1. baddeleyite (ZrO2), F_O–H_i pair, charge +1, spin 1/2, on the O site with 3 Zr at a mean 2.09 Å, about C1 symmetry, nucleus: Zr with 7 O at 2.08 to 2.25 Å, 3.25 Å from the atom with the most spin: DD-PBE0 on HSE06 geometries (remark: hardly checked against measurements for such a metal; this charge is never the stable one; much of the isotropic part may be the PAW potential's error; the isotropic part is numerically unsure by about 3 MHz; the orbital term is left out, and may be large; the isotropic part lacks core polarization) ⁹¹Zr Fermi contact term A_iso 21.8 MHz